Computed values

At the r2SCAN+rVV10 level, Cs2GeO2 in P-1 shows an occupation n_5p per Cs atom of 5.9, a VBM-referenced center of mass of the occupied Cs 5p partial DOS of -9.22 eV, an occupation n_4s per Ge atom of 1.2, a VBM-referenced center of mass of the occupied Ge 4s partial DOS of -5.75 eV, an occupation n_4p per Ge atom of 1.6 and a VBM-referenced center of mass of the occupied Ge 4p partial DOS of -3.09 eV.

According to DFT (r2SCAN), RbSbSeO6 in P312 has an occupation n_4p per Se atom of 1.5, a VBM-referenced center of mass of the occupied Se 4p partial DOS of -5.68 eV, an occupation n_2p per O atom of 4.9 and a VBM-referenced center of mass of the occupied O 2p partial DOS of -1.99 eV.

According to r2SCAN+U, CoFeP4O12 in C2/c has an occupation n_3d per Co atom of 7.2, a VBM-referenced center of mass of the occupied Co 3d partial DOS of -3.41 eV, an occupation n_3d per Fe atom of 6.1, a VBM-referenced center of mass of the occupied Fe 3d partial DOS of -3.26 eV, an occupation n_3p per P atom of 1.0 and a VBM-referenced center of mass of the occupied P 3p partial DOS of -7.41 eV.

At the r2SCAN+rVV10 level, C12H42Cl14N6Pb in P-1 shows an occupation n_6p per Pb atom of 1.0, a VBM-referenced center of mass of the occupied Pb 6p partial DOS of -2.40 eV, an occupation n_2p per C atom of 2.9, a VBM-referenced center of mass of the occupied C 2p partial DOS of -5.71 eV, an occupation n_3p per Cl atom of 5.4 and a VBM-referenced center of mass of the occupied Cl 3p partial DOS of -1.87 eV.

According to DFT (r2SCAN), Ba3Rh2MoO9 in P63/mmc has an occupation n_2p per O atom of 5.0 and a VBM-referenced center of mass of the occupied O 2p partial DOS of -3.87 eV.

At the DFT (r2SCAN) level, ZrPd7Sb2 in I4/mmm shows an occupation n_5p per Sb atom of 3.3 and a centre of gravity of the occupied Sb 5p states with respect to the Fermi energy of -4.26 eV.

At the DFT (r2SCAN) level, Rb4Mg3F10 in I4/mmm shows an occupation n_4p per Rb atom of 6.0, a VBM-referenced center of mass of the occupied Rb 4p partial DOS of -6.60 eV, an occupation n_2p per F atom of 5.8 and a VBM-referenced center of mass of the occupied F 2p partial DOS of -1.00 eV.

At the DFT (r2SCAN) level, LaIrO4 in P21/c shows an occupation n_2p per O atom of 4.8 and a centre of gravity of the occupied O 2p states with respect to the Fermi energy of -3.70 eV.

At the DFT (r2SCAN) level, Y3RhZn in Fmmm shows an occupation n_4d per Y atom of 2.2, a centre of gravity of the occupied Y 4d states with respect to the Fermi energy of -1.77 eV, an occupation n_4d per Rh atom of 8.4, a centre of gravity of the occupied Rh 4d states with respect to the Fermi energy of -2.76 eV, an occupation n_3d per Zn atom of 9.9 and a centre of gravity of the occupied Zn 3d states with respect to the Fermi energy of -7.12 eV.

According to r2SCAN+rVV10, C14H28CuN2O12S2 in P-1 has an occupation n_2p per N atom of 4.0, a VBM-referenced center of mass of the occupied N 2p partial DOS of -7.26 eV, an occupation n_1s per H atom of 0.6, a VBM-referenced center of mass of the occupied H 1s partial DOS of -6.20 eV, an occupation n_3d per Cu atom of 9.2 and a VBM-referenced center of mass of the occupied Cu 3d partial DOS of -1.84 eV.

At the DFT (r2SCAN) level, Ba11Sr4 in P42/mnm shows an occupation n_5p per Ba atom of 6.0 and a centre of gravity of the occupied Ba 5p states with respect to the Fermi energy of -14.76 eV.

At the r2SCAN+rVV10 level, Fe2VTe3 in P21/m shows an occupation n_5p per Te atom of 4.5 and a centre of gravity of the occupied Te 5p states with respect to the Fermi energy of -3.30 eV.

According to DFT (r2SCAN), Zr2CoBi in P21/m has an occupation n_4d per Zr atom of 3.1, a centre of gravity of the occupied Zr 4d states with respect to the Fermi energy of -1.98 eV, an occupation n_3d per Co atom of 7.8, a centre of gravity of the occupied Co 3d states with respect to the Fermi energy of -2.21 eV, an occupation n_6s per Bi atom of 1.6 and a centre of gravity of the occupied Bi 6s states with respect to the Fermi energy of -11.76 eV.

According to DFT (r2SCAN), Na3La9O3(BO3)8 in P-62m has an occupation n_2p per O atom of 4.8 and a VBM-referenced center of mass of the occupied O 2p partial DOS of -2.36 eV.

At the DFT (r2SCAN) level, TiRuPt in Cm shows an occupation n_3d per Ti atom of 2.8, a centre of gravity of the occupied Ti 3d states with respect to the Fermi energy of -2.42 eV, an occupation n_4d per Ru atom of 7.3, a centre of gravity of the occupied Ru 4d states with respect to the Fermi energy of -2.61 eV, an occupation n_5d per Pt atom of 8.8 and a centre of gravity of the occupied Pt 5d states with respect to the Fermi energy of -4.10 eV.

At the DFT (r2SCAN) level, Rb3CaCd2F9 in P-3m1 shows an occupation n_4p per Rb atom of 6.0, a VBM-referenced center of mass of the occupied Rb 4p partial DOS of -7.88 eV, an occupation n_4d per Cd atom of 9.9, a VBM-referenced center of mass of the occupied Cd 4d partial DOS of -4.80 eV, an occupation n_2p per F atom of 5.8 and a VBM-referenced center of mass of the occupied F 2p partial DOS of -1.61 eV.

According to DFT (r2SCAN), layered perovskite La2Ag2Ti3O10 has an occupation n_4d per Ag atom of 9.9, a VBM-referenced center of mass of the occupied Ag 4d partial DOS of -1.40 eV, an occupation n_5d per La atom of 1.1, a VBM-referenced center of mass of the occupied La 5d partial DOS of -3.10 eV, an occupation n_4f per La atom of 0.2 and a VBM-referenced center of mass of the occupied La 4f partial DOS of -2.03 eV.

According to DFT (r2SCAN), Zr3Fe8Ga in P3m1 has an occupation n_4p per Ga atom of 2.6 and a centre of gravity of the occupied Ga 4p states with respect to the Fermi energy of -3.24 eV.

At the DFT (r2SCAN) level, VMnAl2 in F-43m shows an occupation n_3d per V atom of 4.0, a centre of gravity of the occupied V 3d states with respect to the Fermi energy of -1.57 eV, an occupation n_3d per Mn atom of 5.8, a centre of gravity of the occupied Mn 3d states with respect to the Fermi energy of -2.23 eV, an occupation n_3p per Al atom of 2.5 and a centre of gravity of the occupied Al 3p states with respect to the Fermi energy of -3.76 eV.

According to DFT (r2SCAN), Y12ZrIn3 in P4/mmm has an occupation n_4d per Y atom of 2.1, a centre of gravity of the occupied Y 4d states with respect to the Fermi energy of -1.11 eV, an occupation n_4d per Zr atom of 3.0, a centre of gravity of the occupied Zr 4d states with respect to the Fermi energy of -0.80 eV, an occupation n_5s per In atom of 1.2 and a centre of gravity of the occupied In 5s states with respect to the Fermi energy of -5.63 eV.

At the DFT (r2SCAN) level, Sc8Ru2Ga in Imm2 shows an occupation n_4p per Ga atom of 2.9 and a centre of gravity of the occupied Ga 4p states with respect to the Fermi energy of -2.12 eV.

At the DFT (r2SCAN) level, TlBi2InO6 in R3 shows an occupation n_6p per Bi atom of 1.3, a VBM-referenced center of mass of the occupied Bi 6p partial DOS of -3.24 eV, an occupation n_5s per In atom of 0.6, a VBM-referenced center of mass of the occupied In 5s partial DOS of -4.79 eV, an occupation n_5p per In atom of 0.7 and a VBM-referenced center of mass of the occupied In 5p partial DOS of -3.23 eV.

According to DFT (r2SCAN), Ba2Pt8As in Amm2 has an occupation n_4p per As atom of 3.6 and a centre of gravity of the occupied As 4p states with respect to the Fermi energy of -4.98 eV.

According to DFT (r2SCAN), AgTi3Se6 in R-3 has an occupation n_4d per Ag atom of 9.8, a centre of gravity of the occupied Ag 4d states with respect to the Fermi energy of -4.41 eV, an occupation n_3d per Ti atom of 2.7, a centre of gravity of the occupied Ti 3d states with respect to the Fermi energy of -3.12 eV, an occupation n_4p per Se atom of 4.6 and a centre of gravity of the occupied Se 4p states with respect to the Fermi energy of -3.48 eV.

At the r2SCAN+rVV10 level, Na2Al2Te3S in C2 shows an occupation n_3p per Al atom of 1.8, an occupation n_5s per Te atom of 1.7, a VBM-referenced center of mass of the occupied Te 5s partial DOS of -10.34 eV, an occupation n_5p per Te atom of 4.7, a VBM-referenced center of mass of the occupied Te 5p partial DOS of -1.58 eV and an occupation n_3p per S atom of 4.9.

According to r2SCAN+rVV10, Sr11InP9 in Iba2 has an occupation n_5s per In atom of 1.1, a VBM-referenced center of mass of the occupied In 5s partial DOS of -6.20 eV, an occupation n_5p per In atom of 2.0, an occupation n_3p per P atom of 4.7 and a VBM-referenced center of mass of the occupied P 3p partial DOS of -1.50 eV.

At the DFT (r2SCAN) level, Ca2AgZn3Ge4 in P-4m2 shows an occupation n_4p per Ge atom of 3.7 and a centre of gravity of the occupied Ge 4p states with respect to the Fermi energy of -2.92 eV.

At the DFT (r2SCAN) level, Nb2Mn3Ru in C2/m shows an occupation n_4d per Nb atom of 4.3, a centre of gravity of the occupied Nb 4d states with respect to the Fermi energy of -2.05 eV, an occupation n_3d per Mn atom of 5.6, a centre of gravity of the occupied Mn 3d states with respect to the Fermi energy of -2.80 eV, an occupation n_4d per Ru atom of 7.4 and a centre of gravity of the occupied Ru 4d states with respect to the Fermi energy of -2.92 eV.

According to DFT (r2SCAN), ZrV3C in Pnma has an occupation n_4d per Zr atom of 3.1, a centre of gravity of the occupied Zr 4d states with respect to the Fermi energy of -1.64 eV, an occupation n_3d per V atom of 3.9, a centre of gravity of the occupied V 3d states with respect to the Fermi energy of -1.52 eV, an occupation n_2p per C atom of 3.4 and a centre of gravity of the occupied C 2p states with respect to the Fermi energy of -3.91 eV.

According to DFT (r2SCAN), Sc6Ni2Au in Immm has an occupation n_3d per Sc atom of 1.9, a centre of gravity of the occupied Sc 3d states with respect to the Fermi energy of -1.40 eV, an occupation n_3d per Ni atom of 8.9, a centre of gravity of the occupied Ni 3d states with respect to the Fermi energy of -2.28 eV, an occupation n_5d per Au atom of 9.5 and a centre of gravity of the occupied Au 5d states with respect to the Fermi energy of -5.13 eV.

At the DFT (r2SCAN) level, VFe2Pd9 in P4/mmm shows an occupation n_3d per V atom of 3.6, a centre of gravity of the occupied V 3d states with respect to the Fermi energy of -1.90 eV, an occupation n_3d per Fe atom of 6.3, a centre of gravity of the occupied Fe 3d states with respect to the Fermi energy of -4.13 eV, an occupation n_4d per Pd atom of 9.3 and a centre of gravity of the occupied Pd 4d states with respect to the Fermi energy of -2.98 eV.

According to r2SCAN+U, Ba3Cr2MoO9 in P63/mmc has an occupation n_5p per Ba atom of 5.9, a VBM-referenced center of mass of the occupied Ba 5p partial DOS of -11.22 eV, an occupation n_3d per Cr atom of 4.1, a VBM-referenced center of mass of the occupied Cr 3d partial DOS of -2.18 eV, an occupation n_4d per Mo atom of 3.4 and a VBM-referenced center of mass of the occupied Mo 4d partial DOS of -5.22 eV.